Simulation summary

When LiMg₃W₂Pd₁₈ (I4mm) is calculated with TASK, the N(E) within ~0.4 eV of E_F is 0.638 states/eV per atom.
When ZrV₇C₄S₄ (Cmc2₁) (dopants far apart) is calculated with DFT (LDA), the N(E) within ~0.4 eV of E_F is 0.699 states/eV per atom.